DFT results

HSE12 run on BeCd₃TeS₃ [R3m, no. 160] finished: calculated minimum direct band gap = 2.345 eV, m_h* (harmonic average over directions) = 0.517 m₀, Hill shear modulus = 23.75 GPa, Young's modulus (Voigt–Reuss–Hill average) = 63.01 GPa, C11 = 93.69 GPa, C12 = 41.64 GPa
HISS run on MgSnSe₂ [R3̄m, no. 166], at a pressure of 2 GPa finished: calculated minimum direct band gap = 0.700 eV
DFT-r2SCAN run on HfGeO4 [I41/amd] finished: calculated minimum direct band gap = 5.059 eV
DD-PBE0+SOC run on LiYI₄ [C2/m, no. 12] finished: calculated minimum direct band gap = 3.648 eV
DFT (LDA) run on RbAcSeTe [R3m, no. 160] finished: calculated minimum direct band gap = 2.223 eV
vdW-DF3-opt1 run on Li₂SnBr₆ [R3̄, no. 148], at a pressure of 4 GPa finished: calculated minimum direct band gap = 1.767 eV
DFT-HSE06 run on KCd₂InSe₂S₂ [Fmm2, no. 42] finished: calculated minimum direct band gap = 1.887 eV
DFT-r2SCAN run on K2TaNb5O16 [P1] finished: calculated minimum direct band gap = 3.430 eV
DD-PBE0 run on ordered ZnS₀.₅Te₀.₅ [P4̄m2, no. 115], ε_[001] = -0.8%, uniaxial finished: calculated minimum direct band gap = 1.793 eV
TM run on TlHSe [I4mm, no. 107] finished: calculated minimum direct band gap = 1.630 eV
r²SCANh run on MgPbP₂ [I4̄2d, no. 122] finished: calculated minimum direct band gap = 1.170 eV
DFT-HSE06 run on GaAl2BP4 [P3m1] finished: calculated minimum direct band gap = 1.547 eV
DFT-HSE06 run on HfV₂O₄ [I4₁/amd, no. 141] finished: calculated minimum direct band gap = 3.470 eV, largest on-site spin moment = 2.248 μ_B
TASK run on Li₂GaO₂F [P3̄m1, no. 164], in the Li₂AlO₂F lattice finished: calculated minimum direct band gap = 7.155 eV
PBEsol+D3 run on Mg2CdZn3Te6 [P3m1] finished: calculated minimum direct band gap = 1.272 eV
vdW-DF3-opt2 run on Mg₂CdZnO₄ [P4̄m2, no. 115], at a pressure of 4 GPa finished: calculated minimum direct band gap = 1.371 eV
DFT-HSE06 run on InAl₃P₃As [P3m1, no. 156] finished: calculated minimum direct band gap = 2.382 eV
PBEsol0 run on LaAlTa2O8 [Cmmm] finished: calculated minimum direct band gap = 4.994 eV
DFT-HSE06 run on rock salt SnTe [Fm3̄m, no. 225], ε_[110] = +2%, uniaxial finished: calculated minimum direct band gap = 0.306 eV, strain energy E_s = 6.174 meV atom⁻¹, tension-positive uniaxial stress = 2.357 GPa; vs expt.: unstrained SnTe (NaCl type, Fm-3m): band gap = 0.18 eV (300 K)
DFT-HSE06 run on Cd₄Zn₂Se₅Te [P3m1, no. 156] finished: calculated minimum direct band gap = 0.778 eV
r²SCAN+D3(BJ)-ATM run on KRbH₂F₄ [I422, no. 97] finished: calculated minimum direct band gap = 7.896 eV
PBEsol0 run on InAl₂As₂P [P3m1, no. 156] finished: calculated minimum direct band gap = 2.353 eV
DFT-r2SCAN run on Cd₅SSe₃Te [R3m, no. 160], uniaxial [112̄0] strain of +2.4%, laterally clamped finished: calculated minimum direct band gap = 0.340 eV
DD-RSH-CAM run on MgScAlS₄ [Imma, no. 74] finished: calculated minimum direct band gap = 2.595 eV